Relaxed structures from a DFT study of the aqueous equilibrium [WO3(C2H4NO2)(OH)]²⁻ + C2H5NO2 ⇌ [WO3(C2H4NO2)2]²⁻ + H2O; ligand, in any protonation state: glycinate

They can include metastable forms and fragments. Learned potentials proposed many of the starting structures.

A dissolved species (4 C, 8 H, 2 N, 7 O and 1 W atoms, charge -2, singlet), relaxed in B3LYP-D4 in a continuum of water:
22
pbc="F F F"
W -0.741 -1.113 0.777
N -1.357 -0.65 -1.457
C -2.171 0.57 -1.568
C -1.897 1.512 -0.4
O -1.274 0.996 0.602
O -2.291 2.684 -0.44
H -0.549 -0.594 -2.081
H -1.89 -1.465 -1.77
H -2.001 1.101 -2.515
H -3.238 0.306 -1.518
N 1.203 -0.065 -0.087
C 2.449 -0.292 0.67
C 2.637 0.72 1.809
O 2.012 1.811 1.733
O 3.451 0.397 2.717
H 1.05 0.947 -0.129
H 1.346 -0.375 -1.05
H 3.326 -0.183 0.008
H 2.468 -1.313 1.073
O -0.009 -2.619 0.194
O -2.449 -1.53 1.033
O -0.076 -0.845 2.398

A dissolved species (4 C, 10 H, 2 N, 8 O and 1 W atoms, charge -2, singlet), relaxed in B3LYP-D4 in a continuum of water:
25
pbc="F F F"
W -0.34 1.254 -0.086
N -0.337 -0.624 1.431
C -1.095 -0.545 2.694
C -2.615 -0.631 2.523
O -3.3 -0.461 3.561
O -3.087 -0.898 1.377
H 0.652 -0.74 1.663
H -0.608 -1.484 0.945
H -0.85 0.397 3.204
H -0.808 -1.367 3.372
N 0.681 -0.548 -1.327
C 1.303 -0.261 -2.633
C 2.623 0.511 -2.542
O 3.146 0.691 -1.402
O 3.122 0.886 -3.632
H -0.088 -1.205 -1.479
H 1.36 -1.049 -0.747
H 0.598 0.313 -3.25
H 1.522 -1.198 -3.173
O -1.042 2.235 1.185
O -1.913 0.288 -0.688
O 1.485 1.328 0.576
O -0.195 2.276 -1.501
H -2.38 -0.224 0.029
H 2.168 1.055 -0.096

A dissolved species (4 C, 8 H, 2 N, 7 O and 1 W atoms, charge -2, singlet), relaxed in B3LYP-D4 in a continuum of water:
22
pbc="F F F"
W 0.192 -1.185 -1.042
N 1.832 -0.839 0.621
C 1.367 -1.22 1.965
C -0.157 -1.229 2.037
O -0.775 -1.174 0.908
O -0.725 -1.313 3.132
H 2.631 -1.413 0.344
H 2.174 0.125 0.619
H 1.7 -2.243 2.195
H 1.764 -0.556 2.746
N -0.097 1.111 -0.476
C -1.464 1.663 -0.519
C -1.909 2.032 -1.94
O -1.015 2.216 -2.809
O -3.15 2.175 -2.118
H 0.47 1.639 -1.146
H 0.3 1.307 0.444
H -1.521 2.591 0.078
H -2.172 0.948 -0.082
O 0.536 -2.919 -0.871
O -1.373 -1.101 -1.871
O 1.393 -0.615 -2.215

A dissolved species (4 C, 10 H, 2 N, 8 O and 1 W atoms, charge -2, singlet), relaxed in B3LYP-D4 in a continuum of water:
25
pbc="F F F"
W -1.089 1.256 -0.666
N -1.697 -0.063 1.281
C -0.89 -1.071 1.989
C 0.259 -0.495 2.825
O 0.41 0.763 2.872
O 0.974 -1.329 3.431
H -2.532 -0.531 0.92
H -2.047 0.613 1.965
H -0.475 -1.786 1.263
H -1.517 -1.659 2.679
N 0.948 -0.039 -0.497
C 1.936 0.065 -1.589
C 1.506 -0.614 -2.892
O 2.254 -0.436 -3.885
O 0.463 -1.335 -2.889
H 0.735 -1.03 -0.354
H 1.408 0.269 0.362
H 2.891 -0.401 -1.293
H 2.14 1.125 -1.792
O -2.714 1.901 -0.496
O -1.597 -0.411 -1.506
O -0.157 2.216 0.729
O -0.393 2.105 -2.031
H -0.854 -0.849 -2.009
H 0.037 1.736 1.582

A dissolved species (4 C, 8 H, 2 N, 7 O and 1 W atoms, charge -2, singlet), relaxed in B3LYP-D4 in a continuum of water:
22
pbc="F F F"
W 1.508 -0.726 -0.613
N -0.782 -0.878 -0.973
C -1.451 -1.906 -0.165
C -0.588 -2.318 1.023
O 0.62 -1.87 1.025
O -1.052 -3.056 1.902
H -0.915 -1.062 -1.97
H -1.172 0.062 -0.792
H -2.431 -1.569 0.205
H -1.619 -2.812 -0.767
N 0.608 0.869 0.933
C 0.602 2.294 0.561
C -0.542 2.663 -0.392
O -0.447 3.773 -0.976
O -1.516 1.863 -0.492
H 1.208 0.745 1.751
H -0.332 0.619 1.252
H 0.482 2.93 1.455
H 1.561 2.558 0.097
O 1.723 -2.212 -1.56
O 3.009 -0.533 0.321
O 1.525 0.565 -1.824

A dissolved species (4 C, 8 H, 2 N, 7 O and 1 W atoms, charge -2, singlet), relaxed in B3LYP-D4 in a continuum of water:
22
pbc="F F F"
W -1.003 -1.699 0.204
N -0.687 -0.133 -1.497
C -1.456 1.09 -1.231
C -1.507 1.339 0.27
O -1.221 0.319 1.006
O -1.828 2.446 0.719
H 0.308 0.12 -1.55
H -0.954 -0.543 -2.394
H -1.039 1.971 -1.74
H -2.493 0.957 -1.574
N 1.287 -1.094 0.537
C 1.744 0.082 1.295
C 1.82 1.352 0.439
O 1.795 1.22 -0.817
O 1.942 2.441 1.058
H 1.763 -1.092 -0.37
H 1.615 -1.938 1.011
H 2.759 -0.086 1.694
H 1.079 0.258 2.15
O -0.281 -2.937 -0.84
O -2.723 -1.731 -0.23
O -0.918 -2.341 1.859

A dissolved species with 12 outer waters (4 C, 32 H, 2 N, 19 O and 1 W atoms, charge -2, singlet), relaxed in B3LYP-D4 in a continuum of water:
58
pbc="F F F"
W 0.743 -0.88 -0.149
N -1.558 -0.639 -0.334
C -2.287 -1.477 0.626
C -1.407 -1.791 1.825
O -0.17 -1.467 1.71
O -1.865 -2.36 2.829
H -1.84 -0.864 -1.298
H -1.787 0.354 -0.215
H -3.225 -1.015 0.968
H -2.545 -2.439 0.158
N 0.375 1.102 1.087
C 0.617 2.399 0.435
C -0.455 2.76 -0.59
O -0.126 3.526 -1.536
O -1.626 2.312 -0.413
H 1.011 1.015 1.892
H -0.555 1.115 1.513
H 0.621 3.214 1.18
H 1.599 2.389 -0.051
O 0.521 -2.524 -0.787
O 2.346 -0.904 0.618
O 0.919 0.141 -1.597
O 3.288 1.417 -2.26
H 2.461 0.949 -2.007
H 3.039 2.368 -2.239
O -1.341 2.936 -3.943
H -0.898 3.235 -3.113
H -2.209 2.623 -3.615
O 1.872 0.798 3.73
H 1.106 0.786 4.322
H 2.13 -0.152 3.634
O -2.613 -0.722 -3.171
H -3.04 0.12 -2.902
H -1.756 -0.423 -3.557
O 2.661 -1.799 3.199
H 2.572 -1.583 2.24
H 1.931 -2.426 3.386
O 2.447 4.099 -2.134
H 2.414 4.513 -3.009
H 1.499 3.917 -1.9
O 3.87 -4.4 0.848
H 2.886 -4.471 0.926
H 4.187 -5.313 0.902
O -2.671 1.897 2.119
H -3.127 1.044 2.067
H -2.36 2.067 1.201
O -3.432 1.86 -2.38
H -4.294 2.237 -2.154
H -2.824 2.093 -1.63
O 1.13 -4.529 1.028
H 0.889 -4.211 1.925
H 0.857 -3.811 0.409
O 0.51 -3.613 3.64
H 0.402 -4.253 4.36
H -0.369 -3.182 3.522
O -0.207 0.37 -4.059
H -0.551 1.293 -4.084
H 0.233 0.297 -3.177

A dissolved species with 12 outer waters (4 C, 32 H, 2 N, 19 O and 1 W atoms, charge -2, singlet), relaxed in B3LYP-D4 in a continuum of water:
58
pbc="F F F"
W 0.976 -0.419 -0.492
N -1.284 -0.815 -0.829
C -1.785 -1.956 -0.053
C -0.895 -2.212 1.152
O 0.236 -1.6 1.163
O -1.254 -3 2.041
H -1.403 -0.984 -1.83
H -1.801 0.047 -0.619
H -2.825 -1.82 0.275
H -1.748 -2.866 -0.671
N -0.001 1.075 1.042
C -0.128 2.499 0.685
C -1.22 2.772 -0.345
O -1.092 3.799 -1.06
O -2.21 1.98 -0.392
H 0.632 1.007 1.849
H -0.902 0.741 1.397
H -0.387 3.096 1.577
H 0.831 2.869 0.308
O 1.27 -1.923 -1.405
O 2.5 -0.098 0.371
O 0.858 0.828 -1.746
O 2.232 -1.538 4.621
H 1.707 -2.306 4.282
H 3.138 -1.873 4.695
O -0.861 0.641 -3.944
H -1.738 0.879 -3.572
H -0.247 0.709 -3.181
O 0.79 -3.685 3.717
H 0.03 -3.424 3.137
H 0.39 -4.168 4.456
O -3.138 0.797 1.924
H -3.406 -0.103 1.69
H -2.883 1.213 1.069
O -2.868 4.252 -3.118
H -3.231 3.354 -3.235
H -2.241 4.129 -2.364
O 1.877 -4.188 0.021
H 1.157 -4.323 0.656
H 1.596 -3.404 -0.512
O -0.421 -3.067 -3.234
H -0.669 -3.92 -2.847
H 0.2 -2.672 -2.577
O 2.356 0.733 3.013
H 2.562 0.417 2.107
H 2.287 -0.087 3.553
O 1.395 3.438 -2.325
H 0.572 3.791 -1.924
H 1.279 2.467 -2.196
O -3.31 1.445 -2.806
H -4.035 0.812 -2.697
H -2.985 1.644 -1.89
O 3.735 -2.457 1.331
H 3.344 -1.609 1.03
H 3.14 -3.131 0.941
O 3.386 3.822 -0.451
H 3.813 4.666 -0.655
H 2.677 3.728 -1.134
